formula, symmetry, case, functional, remark, result
bare Mo(110), -, "band of the bend of OH bonded to three Mo (the lower in wavenumber of 2 such; one mode per cell) at the reacting site before the step OH* → O* + H* (earlier: OH is adsorbed alone), 1.1 nm² cell", r2SCAN+rVV10, not checked against measurements, "infrared intensity (per cell, field normal to the surface) 0.7 km/mol"
theta-alumina, "C2/m, no. 12", "F–F complex (F_O–F_O), most favourable atomic arrangement for each defect charge", hybrid DFT (HSE06), the supercell may bias an open shell's anisotropy; not checked against measurements, "slope of the formation energy with tensile biaxial strain in the (001) plane (charge -1, Fermi level at the valence band top) -52 meV/%; slope of the formation energy with tensile strain under uniaxial stress along [100] (charge -1, Fermi level at the valence band top) -31 meV/%"
hydroxylated α-quartz SiO2(0001) (9.7 geminal OH/nm²), -, "Cl atom (bonded to Ta; Cl-Ta 2.26 Å) of intact adsorbed TaCl5, adsorbed at a surface density of 0.70 × 10¹⁴ per cm²", HSE06 ΔSCF on r2SCAN+rVV10 geometries, not checked against measurements, "core-level Cl 2p3/2 binding-energy shift (relative to Cl bonded to Ta in gaseous TaCl5, a mean over 5 such atoms) -0.66 eV"
a-Al2O3 on monolayer MoS2, -, S atom (bonded to 1 S at 2.02 Å and 3 Mo at 2.39 to 2.40 Å; bonded to the added S; 1.4 Å into the monolayer MoS2 from the interface) at S on O's site (charge +2; 0.6 Å into the amorphous Al2O3 from the interface) in a stack, PBEsol ΔSCF on HSE06+D3(BJ) geometries, atoms' shifts narrowly missed their lab check; one small model of the interface; includes a wider rearrangement of the stack; atoms move off their sites, core-level S 2p binding-energy shift (relative to the same atom without the defect) 2.16 eV; initial-state part of the S 2p shift (relative to the same atom without the defect) 2.17 eV; final-state (screening) part of the S 2p shift (relative to the same atom without the defect) -0.01 eV
zinc-blende indium phosphide, "F-43m, no. 216", "O–O complex (O_P–O_P), q = 0", DFT (r2SCAN), -, Bader charge of In (one atom 1.0 Å from the defect's centre) 0.59 e; Bader charge of In (mean over 4 atoms 3.1 Å from the defect's centre) 0.99 e; Bader charge of P (mean over 2 atoms 3.6 Å from the defect's centre) -0.84 e; Bader charge of In (mean over 2 atoms 4.4 Å from the defect's centre) 1.00 e; Bader charge of P (mean over 4 atoms 5.4 Å from the defect's centre) -0.83 e; Bader charge of P (one atom 5.5 Å from the defect's centre) -0.83 e
reaction Al(N(CH3)2)2F* → Al(N(CH3)2)F* + N(CH3)2* on Al-terminated D023-ZrAl3(110), -, -, harmonic transition-state theory on optB88-vdW//rev-vdW-DF2, the same calculation in rev-vdW-DF2 missed its lab check on barriers, "log10 of the forward rate constant in s⁻¹ (200 °C) 4.7; log10 of the forward rate constant in s⁻¹ (300 °C) 6.2; log10 of the forward rate constant in s⁻¹ (400 °C) 7.3; log10 of the backward rate constant in s⁻¹ (300 °C, per site at unit coverages) 4.7; log10 of the reaction probability per collision from the gas (300 °C) 0.0"
a-In–Ga–Zn–O with cation ratio In:Ga:Zn = 5:1:6, -, "O atom (bonded to 2 In and 2 Zn; 3.29 Å from the defect) at an O vacancy (charge 0; the missing O was bonded to 2 In and 2 Zn; nearest metals In at 1.6 Å, In at 1.9 Å, Zn at 2.3 Å, Zn at 2.7 Å and Zn at 2.9 Å)", HSE06 on r2SCAN geometries, such values missed their lab check; a learned potential made the glass, quadrupole coupling C_Q of ¹⁷O -2.21 MHz
an O vacancy near the interface of HfSiO4 on Si(001), -, "4.0 Å into the amorphous HfSiO4 from interface 1, the upper (001) face of Si against HfSiO4, at a site bonded to 2 Hf + 1 Si, Fermi level at the VBM of Si, against O2 molecules", DFT (r2SCAN), one site in one model; not checked against measurements, formation energy (charge +1) 5.39 eV; formation energy (charge 0) 6.03 eV
SiH3 adsorbed on Si-terminated NiSi2(111) precovered with 8.7 Cl per nm², -, 1.15 nm² cell, rev-vdW-DF2, "the surface itself rearranges; the layer rearranges into a higher form than its reference, and a lower one may exist; an adsorbed state may be short-lived", net Bader charge on the adsorbate 0.28 e; work function change on adsorption -0.25 eV; highest harmonic wavenumber of the adsorbate 2212 cm-1
the aqueous oxidation of the Si-C bond of Si(OSiH3)(OH)2-CH3 (a cluster model of a low-k organosilicate) by peracetic acid, -, "3 further explicit waters, etchant at 1 mol/L, multistep oxidation", B3LYP-D4/C-PCM, "this method missed its lab check; B3LYP-D4 and ωB97M-V disagree, so the saddle may be misplaced", Gibbs energy rise at 25 °C (between the two points that set ωB97M-V's barrier) 131.3 kJ/mol
C (carbon), "Fd-3m, no. 227", "vacancy–N complex (V_C–N_C), charge +1, C3v symmetry, atom: the defect's N, with 3 C as neighbours", PBEsol at r2SCAN's lattice, -, "single-atom (Einstein) wavenumber (stiffest axis, with all other atoms held) 903 cm-1"
one Ir ad-atom on Ir(111) covered by 1.0 ML of pseudomorphic Cu, -, -, r2SCAN+rVV10, the added element's arrangement is assumed, height above the clean surface's outermost atom (at the easiest hop's saddle) 1.15 Å; magnitude of its Hirshfeld spin moment (at the easiest hop's saddle) 1.26 μB